{"formula": "CdZnCl2Br2", "sg": "Cm", "xc": "PBE+D3(BJ)", "electron band mass [m₀]": 0.32}
{"formula": "Ruddlesden-Popper rubidium tetrachlorocadmate", "xc": "PBE", "electron band mass [m₀]": 0.50}
{"formula": "ScSbSe2Te", "sg": "R3m", "xc": "PBE", "electron band mass [m₀]": 0.55}
{"formula": "ScInN2", "sg": "P4/mmm", "xc": "revPBE", "remark": "doubtful", "electron band mass [m₀]": 0.35}